Calculated properties

With r2SCAN+SOC, we obtain for Al1 Au5 In1 in P4/mmm, no. 123 an E$_{form}$ of -0.2 eV atom⁻¹.
Calculations on Be1 Se4 Zn3 in P3m1, no. 156 with DFT (r2SCAN) yield an E$_{form}$ of -0.8 eV atom⁻¹.
With DFT (PBEsol), we obtain for C1 Nb1 Si1 W1 in Pmm2, no. 25 an E$_{form}$ of -0.1 eV atom⁻¹.
With DFT (r2SCAN), we obtain for B2 Ir2 La1 N1 in I4/mmm, no. 139 an E$_{form}$ of -1.1 eV atom⁻¹.